Computed values

PdAl4Ge (space group No. 141) by r²SCAN => σ_abs/V for a small spherical nanoparticle in water at λ = 400–700 nm 7.6 μm²/μm³, σ_abs/V for a small spherical nanoparticle in water at λ = 700–1350 nm 3.2 μm²/μm³
RhGeTe (space group No. 4) by r²SCAN + SOC => r2SCAN-calculated gap including spin-orbit effects 0.16 eV
Fe5Pt4 (space group No. 139) by r²SCAN => E_f -0.25 eV atom⁻¹
V2Ni3Ga (space group No. 65) by r²SCAN => ε″ (interband, 3 eV) 21, ε″ (interband, 5 eV) 7.5
Ba4YCo3O12 (space group No. 8) by r²SCAN+U => modulus of elasticity in shear 50.1 GPa, Young's modulus (Y) 132 GPa, Poisson ratio 0.32, crystal density 6.17 g/cm^3, inverse volume compressibility 119 GPa, universal anisotropy index A^U 0.85
La7RhCl12 (space group No. 148) by r²SCAN+rVV10 => electron occupation of the 5d subshell per lanthanum atom 1.7, centre of gravity of the occupied La 5d states with respect to the top of the valence band -3.33 eV, electron occupation of the 4f subshell per lanthanum atom 0.2, centre of gravity of the occupied La 4f states with respect to the top of the valence band -3.34 eV, electron occupation of the 4d subshell per rhodium atom 8.0, centre of gravity of the occupied Rh 4d states with respect to the top of the valence band -3.09 eV
LiSrPuO5 (space group No. 15) by r²SCAN => cell volume per atom 14.8 Å3/atom
Rb3Np3ZrSe8 (space group R-3m) by HSE06 => theoretical smallest valence-to-conduction band separation at the same k-point 1.32 eV